- initially bare β-Si3N4(10-10), then modified (added HF: 0.8 per nm²), recoil ejection of H from the surface, kick along the outward normal to the H atom, which has 1 H-N bond to the surface and lies 1.33 Å below the highest atom, 1.32 nm² cell at 0 K: RPBE on r²SCAN geometries (remark: not checked against measurements) unrelaxed removal energy of neutral H (all atoms fixed) 3.90 eV
- gaseous TaH2Cl3, name: trichlorodihydridotantalum: binary-encounter-Bethe (BEB) theory on G0W0 levels//ωB97X-D3(BJ) (remark: not checked against measurements) total electron ionization cross section at 12 eV 0.140 Å², total electron ionization cross section at 15 eV 2.03 Å², total electron ionization cross section at 20 eV 6.13 Å², total electron ionization cross section at 30 eV 11.2 Å², total electron ionization cross section at 50 eV 14.9 Å², total electron ionization cross section at 70 eV 15.5 Å²
- a-HfO$_2$ (6.7 OH/nm²), surface Hf atom (bonded to 5 O; 3.1 Å below the adsorbate-free surface's top heavy atom) beside reacted SiH2 (turned into H3OSi (with OH from the slab, on O)), coverage 0.84 per nm²: r²SCAN+rVV10 (remark: one small patch, and a learned potential made the glass; other products may be lower) shortest Hf–O bond length 2.04 Å, distance from Hf to its farthest bonded O neighbor 2.12 Å
- amorphous indium gallium zinc oxide with an atomic ratio of In:Ga:Zn = 2:1:2, In atom (neighbours O at 2.05, 2.17, 2.17 and 2.28 Å; H at 1.77 Å; nearest metal Zn at 2.99 Å; 1.77 Å from the defect) at an O vacancy with one H 2.2 Å away (charge -1; as H on metal; the missing O was bonded to 3 In and 1 Ga; the metals nearest to the vacant site are Ga at 1.6 Å, In at 2.2 Å, In at 2.5 Å, In at 2.5 Å and Ga at 3.4 Å): LAK ΔSCF on r²SCAN geometries (remark: not checked against measurements; a learned potential made the glass; it may ionize in a larger cell; metals trap two of the electrons, and in HSE06 such forms are almost never as stable as charge +1; without the cell's charged background, about 0.2 eV higher per unit of positive charge) In 3d core-level binding energy shift relative to the In average in the defect-free film -0.12 eV
- bixbyite yttrium oxide, F on the O site neighboring N on the O site (FO–NO), charge -1, spin 1/2, about C1 symmetry, nucleus: Y with 6 O at 2.28 to 2.34 Å, 3.84 Å from the atom with the most spin: DD-PBE0 on HSE06 geometries (remark: this charge is never the stable one) Voronoi spin population of the atom 0.116 electrons
- iridium solute at the Σ9 (221)[1$\bar{1}$0] coincidence-site-lattice symmetric tilt boundary in bcc molybdenum, substituting for Mo 0.8 Å from the boundary plane, one solute atom per 0.89 nm²: DFT (r2SCAN) (remark: this method missed its lab check) solute segregation energy, referenced to a substitutional site in bulk Mo (negative values favour segregation) -1.64 eV
- amorphous indium gallium zinc oxide with an atomic ratio of In:Ga:Zn = 1:4:1, O atom (bonded to 2 In, 1 Ga and 1 Zn at 2.00 to 2.32 Å), defect-free, quenched sample 7: r²SCAN with semicore states (remark: such values missed their lab check; a learned potential made the glass; the sign means little, as η is near 1) C_Q (e²qQ/h) of ¹⁷O -2.91 MHz
- h-boron nitride (P6$_3$/mmc, hexagonal), antisite N on the B sublattice (NB), net spin 1 μB at charge +1 and 0 μB at charge 0: hybrid DFT (HSE06) (remark: other motions may carry the capture; such barriers missed their lab check, and real ones can be far lower) Marcus barrier for conduction-band electron capture by the +1 charge state 1.79 eV
- gaseous Mo(HCOO)Br3: ωB97X-D3(BJ) electric dipole magnitude 2.96 D
- O3 adsorbed on bare Ru(10-10), coverage 1.09 per nm², intact: rev-vdW-DF2 (remark: the same calculation in r2SCAN+rVV10 missed its lab check; at best metastable, as a reacted form is lower in r2SCAN+rVV10) E$_{ad}$ (negative values indicate attraction to the surface) -3.86 eV
- wurtzite AlN with Y on 16.7% of the cation sites, with the dopants confined to every second basal plane, stress-free, Al40Y8N48 cell, uniform polarization reversal through the layered hexagonal structure: r²SCAN+rVV10 (remark: this method missed its lab check; real films switch at far lower fields) E$_c$,int from the path's maximum slope, forward direction 30.5 MV/cm, intrinsic switching field from the maximum slope of the energy path, backward 30.5 MV/cm
- amorphous SiO2 with 4.1 OH per nm², band of the umbrella of CH3 bonded to C (one mode per cell) at the reacting site after the step (O)2Hf(NEtMe)2* + H2O → (O)2Hf(NEtMe)(OH)* + HNEtMe (earlier: Hf(NEtMe)4 binds at O-H and loses NEtMe as HNEtMe, then the grafted group loses NEtMe as HNEtMe to another O-H), 1.5 nm² cell: rev-vdW-DF2 (remark: such values missed their lab check in r2SCAN+rVV10; one small patch, and a learned potential made the glass; the product may have lower forms) harmonic vibrational frequency 1354 cm-1
- amorphous oxide of In and Ga in the atomic ratio 1:5, O atom (neighbours Ga at 1.85 Å (which has 4 O), Ga at 1.89 Å (4 O), In at 2.13 Å (5 O); 2.38 Å from the defect) at an O vacancy (charge +2; the missing O was bonded to 1 In and 2 Ga; nearest metals Ga at 1.9 Å, In at 2.2 Å, Ga at 2.3 Å, Ga at 3.2 Å and Ga at 3.3 Å): LAK on r²SCAN geometries (remark: such values missed their lab check; a learned potential made the glass) C_Q (e²qQ/h) of ¹⁷O 6.22 MHz, η (EFG) 0.21
- amorphous oxide of Ga and Zn in the atomic ratio 5:1, O atom (bonded to 2 Ga and 1 Zn; to 1 Ga and 2 Zn without the defect; 2.57 Å from the defect) at an O vacancy (charge +2; the missing O was bonded to 3 Ga; nearest metals Ga at 1.9 Å, Ga at 2.6 Å, Ga at 2.8 Å, Ga at 3.0 Å and Ga at 3.0 Å): HSE06 on r²SCAN geometries (remark: such values missed their lab check; a learned potential made the glass; includes a lasting rearrangement of the glass) C_Q (e²qQ/h) of ¹⁷O 6.10 MHz
- the aqueous cleavage of the Si-N bond of Si(NHSiH3)(NH2)2-NH2 (a cluster model of silicon nitride) by H2PO4⁻, 3 further explicit waters, etchant at 1 mol/L, associative path: ωB97M-V/SMD//B3LYP-D4 (remark: this method missed its lab check) ΔE$_{el}$(separated reactants → reactant complex) -47.5 kJ mol⁻¹, ΔE‡_el (separated reactants → TS1, Si-O bond formation) -40.9 kJ mol⁻¹, electronic energy ΔE of the addition intermediate referenced to the free reactants -97.0 kJ mol⁻¹, electronic energy of TS2 (Si-N bond cleavage) relative to the separated reactants -79.2 kJ mol⁻¹, ΔE$_{elec}$ of the product complex vs. separated reactants -115.1 kJ mol⁻¹
- free-standing 6-cation-layer film of hexagonal P-3m1 La$_2$O$_3$ with (10$\bar{1}$1) faces, indexed on a 3.9 × 3.9 × 6.1 Å cell, 2×1 cell, with 3 H2O taken up on each face per 55 Å² cell: PBEsol on r²SCAN+rVV10 geometries (remark: not checked against measurements) energy with respect to hexagonal bulk (P-3m1) and isolated H$_2$O molecules at 0 K -99.2 meV per cation
- amorphous indium gallium zinc oxide with an atomic ratio of In:Ga:Zn = 3:1:2, O atom (bonded to 2 In and 1 Ga; 2.62 Å from the defect) at an O vacancy holding two H (charge 0; as two H on metals; the missing O was bonded to 4 In; nearest metals In at 2.1 Å, In at 2.2 Å, In at 2.5 Å, In at 2.5 Å and Ga at 3.6 Å): DFT (r2SCAN) (remark: such values missed their lab check; a learned potential made the glass) C_Q (e²qQ/h) of ¹⁷O 5.13 MHz, η (EFG) 0.46
- surface-bound Ni(PF$_3$)$_4$ on aluminum-terminated NiAl(100): rev-vdW-DF2 (remark: this method missed its lab check on binding energies; some starts fell apart, so it may be short-lived) free energy of adsorption with harmonic vibrational contributions at 200 °C and 10 Pa 0.88 eV, free energy of adsorption with harmonic vibrational contributions at 300 °C and 10 Pa 1.14 eV, free energy of adsorption with harmonic vibrational contributions at 400 °C and 10 Pa 1.39 eV
- atomic carbon occupying a subsurface interstice of aluminum/ruthenium-terminated RuAl(110), 1.3 C atoms/nm², most stable site up to 2.15 Å deep: RPBE on rescaled rev-vdW-DF2 geometries (remark: the same calculation in rev-vdW-DF2 missed its lab check on pure metals) ΔE$_{abs}$ of C vs. gas-phase CH$_4$ − 2 H$_2$ (negative = exothermic) 2.30 eV, energy relative to adsorbed C 0.79 eV
- rutile GeO2 (P42/mnm), Co on Ge's site, net spin 1 μB at charge 0 and 0 μB at charge -1: hybrid DFT (HSE06) (remark: such energies were too low in their lab check) E$_{em}$ for electron capture at q = 0 (vertical, if radiative) 1.89 eV, vertical absorption energy for exciting an electron from the defect at charge -1 to the conduction band 3.32 eV, vertical optical emission energy, defect to valence band, charge -1 before capture 0.45 eV, vertical photoionisation energy for hole release from charge state 0 1.88 eV
- protonolysis reaction Ti(CH$_3$)Cl$_3$(g) + H$_2$O$_2$(g) → Ti(CH$_3$)(OOH)Cl$_2$(g) + HCl(g): transition-state theory with Eckart tunneling on PBE0-D3(BJ)//ωB97X-D3(BJ) (remark: the same calculation in ωB97M-V missed its lab check on rates) log10 k at 100 °C (high-pressure limit, k in cm³ molecule⁻¹ s⁻¹) -17.9, log10 k at 200 °C (high-pressure limit, k in cm³ molecule⁻¹ s⁻¹) -17.2, log10 k at 300 °C (high-pressure limit, k in cm³ molecule⁻¹ s⁻¹) -16.7, log10 k at 400 °C (high-pressure limit, k in cm³ molecule⁻¹ s⁻¹) -16.3
- one Br atom on free-standing graphene with a divacancy whose 4 rim atoms are replaced by N and O in turn: HSE06-D3(BJ) on r²SCAN+rVV10 geometries (remark: r2SCAN+rVV10 missed the one such barrier measured; bonds of the sheet break open; partly strain, at r2SCAN+rVV10's lattice constant) energy of the penetration transition state with respect to the isolated atom 2.27 eV, permeation transition-state energy relative to ½ Br$_2$ 3.42 eV, E$_{TS}$ for crossing the sheet vs an adatom on the pristine sheet 2.85 eV
- amorphous Ga-Zn oxide (Ga:Zn = 1:2), Ga atom (bonded to 4 O; 3.02 Å from the defect) at interstitial H (charge -1; as a hydroxyl; nearest metals Zn at 2.3 Å, Zn at 2.4 Å, Zn at 2.6 Å, Zn at 2.7 Å and Ga at 3.0 Å): DFT (r2SCAN) (remark: not checked against measurements; a learned potential made the glass; metals trap two of the electrons, and in HSE06 such forms are almost never as stable as charge +1; includes a lasting rearrangement of the glass; without the cell's charged background, about 0.2 eV higher per unit of positive charge; with the core hole its sign may differ) ΔE$_B$(Ga 1s, initial state) with respect to the pristine-film Ga average -0.11 eV, initial-state Ga 1s core-level binding energy shift relative to the same atom in the defect-free structure 0.21 eV
- 2H-molybdenum disulfide (P6$_3$/mmc, hexagonal), Au on the Mo site (AuMo): hybrid DFT (HSE06) (remark: spin-orbit coupling matters here, and is left out; less sure for a partly filled d or f shell; a charge may not be stable; a lower state may be missing) E$_{CBM}$ - E(2-/1-) 0.08 eV
- Mg$_3$CdTe$_4$ (P$\bar{4}$3m, cubic), interstitial F (F$_{\mathrm{i}}$), an ordered alloy: r²SCAN+rVV10 Bader charge of the F atom in charge state +1 -0.94 e, Bader charge of the F atom in charge state -1 -0.99 e
- gaseous CoCl2(SMe2), name: dichloro(dimethyl sulfide)cobalt: G0W0@ωB97X-D3(BJ)//ωB97X-D3(BJ) (remark: not checked against measurements) BE of occupied level 13 (levels counted from the highest, degeneracies grouped) 12.7 eV, BE of occupied level 14 (levels counted from the highest, degeneracies grouped) 12.7 eV, BE of occupied level 15 (levels counted from the highest, degeneracies grouped) 13.0 eV, BE of occupied level 16 (levels counted from the highest, degeneracies grouped) 13.3 eV, BE of occupied level 17 (levels counted from the highest, degeneracies grouped) 13.7 eV, BE of occupied level 18 (levels counted from the highest, degeneracies grouped) 13.9 eV
- In in place of one Si atom in the top plane of the Ni/Si-terminated NiSi(010) surface, axes b < a < c: rev-vdW-DF2 (remark: this method missed its lab check on pure metals) In-on-Si defect formation energy E$_f$ (chemical potentials: gas-phase InH$_3$ − 3/2 H$_2$ for In, elemental solid for Si) -2.35 eV, seg. energy (ref. like site at depth 5.0 Å, negative favors this site) -1.65 eV
- Pt adatom on Pd(100): transition-state theory on PBEsol (remark: the same calculation in r2SCAN+rVV10 missed its lab check on barriers; the prefactor is assumed, and may be tenfold off) rate constant k$_{ex}$(25 °C) per path for exchange with a surface atom 8.2 s⁻¹, rate constant k$_{ex}$(100 °C) per path for exchange with a surface atom 1600 s⁻¹, rate constant k$_{ex}$(250 °C) per path for exchange with a surface atom 680000 s⁻¹, rate constant k$_{ex}$(400 °C) per path for exchange with a surface atom 1.9e+07 s⁻¹
- CHOH* dissociating to CH* + OH* on Mo/Si-terminated tetragonal MoSi$_2$ (110): RPBE//rev-vdW-DF2 barrier height from the adsorbed reactant to the transition state 0.10 eV
- H interstitial in 3:1:2 (In:Al:Zn) amorphous In-Al-Zn oxide, charge -1, with H bonded to In at 1.83 Å, Zn at 1.92 Å, and 2.67 Å from the nearest O: DFT (r2SCAN) (remark: a learned potential made the glass; this method's wavenumbers just missed their lab check) highest-frequency H vibrational mode (harmonic) 1402 cm-1, q$_{Bader}$(H) -0.44 e
- Cl-terminated Si$_{0.5}$Ge$_{0.5}$(100)-(2×1) (one Cl per dimer atom), C atom (in CH3; bonded to 3 H, and to Si of the surface) of reacted AlMe2Cl (split into CH3AlCl2 (with Cl from the slab, on Cl) and CH3 (on Si)), coverage 0.82 per nm²: r²SCAN on r²SCAN+rVV10 geometries (remark: one random arrangement of the alloy; other products may be lower) ground-state q$_{Bader}$(C) -0.80 e, Bader charge of C with the core hole (hole charge included) -1.45 e, adsorbate's uptake of Bader electrons in response to core ionisation (overstates the charge transfer) 0.31
- B4 zinc oxide, F on the O site neighboring a vacant Zn site (FO–VZn), net spin 1 μB at charge 0 and 0 μB at charge -1: DD-r²SCAN (remark: such values missed their lab check) lattice relaxation energy in charge state 0, starting from the relaxed structure of charge state -1 0.74 eV, Huang-Rhys parameter for charge state 0, from the relaxed geometry of charge state -1 23, 1D effective phonon energy ħΩ, charge 0, 0/-1 CCD 26 meV, lattice relaxation energy in charge state -1, starting from the relaxed structure of charge state 0 0.98 eV, Huang-Rhys parameter for charge state -1, from the relaxed geometry of charge state 0 27, 1D effective phonon energy ħΩ, charge -1, 0/-1 CCD 32 meV